compound	system	functional	remark	result
interstitially dissolved N at the Σ3 (112)[1-10] symmetric tilt grain boundary in CsCl-type NiAl	4.98 at/nm² of solute	PBEsol + Landauer transport	the same calculation in r2SCAN missed its lab check on pure metals' clean boundaries	added area-specific resistance vs. the undoped boundary 0.645 fΩ m²; specific resistance (resistance × area) 0.925 fΩ m²; mean electron reflection probability 49.3 %; areal Landauer conductance 0.5326 ×10¹⁵ S/m²
S at the Σ7 (321)[-111] symmetric tilt grain boundary in fcc Ir	substituting for Ir, 3.62 solute atoms per nm²	r²SCAN + Landauer transport	this method missed its lab check on pure metals' clean boundaries; the solute changed the boundary's structure; may not be converged	added area-specific resistance vs. the undoped boundary 0.016 fΩ m²; specific resistance (resistance × area) 0.771 fΩ m²; mean electron reflection probability 60.7 %; areal Landauer conductance 0.7877 ×10¹⁵ S/m²
O in the core of the Σ13 (510)[001] STGB in FCC Cu	solute in interstitial positions, 1.02 per nm² of boundary area	LAK + Landauer transport	the same calculation in r2SCAN missed its lab check on pure metals' clean boundaries; may not be converged	added area-specific resistance vs. the undoped boundary 0.118 fΩ m²; specific resistance (resistance × area) 0.233 fΩ m²; mean electron reflection probability 20.8 %; areal Landauer conductance 0.8912 ×10¹⁵ S/m²
interstitial C at a high-Σ asymmetric grain boundary in bcc W (Σ75, (3 -4 0)/(2 -11 10), 52.2°)	ML-potential energy ranking 2 of 135 (1 = lowest energy), solute loading 0.66 atoms per nm²	LAK + Landauer transport	the same calculation in r2SCAN missed its lab check on pure metals' clean boundaries	added area-specific resistance vs. the undoped boundary -0.050 fΩ m²; specific resistance (resistance × area) 1.95 fΩ m²; mean electron reflectivity seen from the (3 -4 0) grain 58.2 %; mean electron reflectivity seen from the (2 -11 10) grain 58.0 %; areal Landauer conductance 0.2971 ×10¹⁵ S/m²
silver incorporated on the aluminum sublattice at the Σ5 (310) symmetric tilt grain boundary about [001] in CsCl-type RuAl	1.18 at/nm² of solute	PBEsol + Landauer transport	the same calculation in r2SCAN missed its lab check on pure metals' clean boundaries; may not be converged	added area-specific resistance vs. the undoped boundary 0.060 fΩ m²; specific resistance (resistance × area) 2.30 fΩ m²; mean electron reflection probability 75.1 %; areal Landauer conductance 0.3264 ×10¹⁵ S/m²
C at the Σ11 (113)[1-10] symmetric tilt grain boundary in fcc Rh	interstitial, 2.78 solute atoms per nm²	PBEsol + Landauer transport	the same calculation in r2SCAN missed its lab check on pure metals' clean boundaries	added area-specific resistance vs. the undoped boundary 0.037 fΩ m²; specific resistance (resistance × area) 0.238 fΩ m²; mean electron reflection probability 35.8 %; areal Landauer conductance 1.504 ×10¹⁵ S/m²
Ti solute at the (11-22)[1-100] STGB in hcp Ru	substitutional (Ru replaced), solute loading 1.06 atoms per nm²	PBEsol + Landauer transport	the same calculation in r2SCAN missed its lab check on pure metals' clean boundaries; may not be converged	added area-specific resistance vs. the undoped boundary 0.068 fΩ m²; specific resistance (resistance × area) 0.462 fΩ m²; mean electron reflection probability 43.6 %; areal Landauer conductance 0.9438 ×10¹⁵ S/m²
F-doped Σ13 (431)[-111] symmetric tilt grain boundary of bcc Mo	solute in interstitial positions, 3.95 per nm² of boundary area	LAK + Landauer transport	the same calculation in r2SCAN missed its lab check on pure metals' clean boundaries; may not be converged	added area-specific resistance vs. the undoped boundary 0.316 fΩ m²; specific resistance (resistance × area) 1.18 fΩ m²; mean electron reflection probability 57.3 %; areal Landauer conductance 0.4859 ×10¹⁵ S/m²
substitutional Mo (Ni site) at the (110) twin boundary of NiSi in the MnP structure	1.47 at/nm² of solute	PBEsol + Landauer transport	the same calculation in r2SCAN missed its lab check on pure metals' clean boundaries; may not be converged	added area-specific resistance vs. the undoped boundary 0.41 fΩ m²; specific resistance (resistance × area) 1.56 fΩ m²; mean electron reflection probability 49.1 %; areal Landauer conductance 0.3142 ×10¹⁵ S/m²
Si substituting for Co at the Σ3 (112)[1-10] symmetric tilt grain boundary in fluorite CoSi2	0.96 at/nm² of solute	PBEsol + Landauer transport	the same calculation in r2SCAN missed its lab check on pure metals' clean boundaries; may not be converged	added area-specific resistance vs. the undoped boundary -0.4 fΩ m²; specific resistance (resistance × area) 1.20 fΩ m²; mean electron reflection probability 49.6 %; areal Landauer conductance 0.4119 ×10¹⁵ S/m²
interstitial F at the Σ11 (113)[1-10] symmetric tilt grain boundary in L12 Al3Sc	1.81 at/nm² of solute	r²SCAN + Landauer transport	this method missed its lab check on pure metals' clean boundaries; may not be converged	added area-specific resistance vs. the undoped boundary -0.26 fΩ m²; specific resistance (resistance × area) 1.47 fΩ m²; mean electron reflection probability 45.8 %; areal Landauer conductance 0.3106 ×10¹⁵ S/m²